* InGaZnO4 (amorphous, low density, 5.53 g/cm³), O atom (bonded to 2 In and 1 Zn; 2.47 Å from the defect) at an O vacancy holding one H (charge -1; as H on metal; the missing O was bonded to 3 In and 1 Zn; nearest metals In at 1.7 Å, Zn at 2.0 Å, In at 2.5 Å, In at 2.7 Å and In at 2.8 Å): r2SCAN (remark: not checked against measurements; a learned potential made the glass; it may ionize in a larger cell; metals trap two of the electrons, and in HSE06 such forms are almost never as stable as charge +1; without the cell's charged background, about 0.2 eV higher per unit of positive charge; with the core hole its sign may differ) initial-state ΔBE(O 1s) vs. the O mean in the defect-free film -0.64 eV, change in the atom's initial-state O 1s binding energy on introducing the defect -0.46 eV
* a-InGaZnO (In:Ga:Zn = 3:1:2), O atom (bonded to 2 In and 2 Zn; 2.46 Å from the defect) (the higher in shift of 2 such) at interstitial H (charge -1; as H on metal; nearest metals In at 1.8 Å, Zn at 1.8 Å, In at 2.8 Å, Zn at 2.8 Å and Zn at 3.0 Å): r2SCAN (remark: not checked against measurements; a learned potential made the glass; usually not the lowest form at this charge; includes a lasting rearrangement of the glass; without the cell's charged background, about 0.2 eV higher per unit of positive charge; with the core hole its sign may differ) initial-state ΔBE(O 1s) vs. the O mean in the defect-free film -0.06 eV, change in the atom's initial-state O 1s binding energy on introducing the defect 0.07 eV
* amorphous In-Ga oxide (In:Ga = 3:1), O atom (bonded to 2 In and 1 Ga; 3.93 Å from the defect) at interstitial H (charge -1; as H on metal; nearest metals In at 1.8 Å, In at 2.1 Å, In at 3.1 Å, In at 3.5 Å and In at 3.7 Å): r2SCAN (remark: not checked against measurements; a learned potential made the glass; usually not the lowest form at this charge; without the cell's charged background, about 0.2 eV higher per unit of positive charge; with the core hole its sign may differ) initial-state ΔBE(O 1s) vs. the O mean in the defect-free film -0.14 eV, change in the atom's initial-state O 1s binding energy on introducing the defect -0.09 eV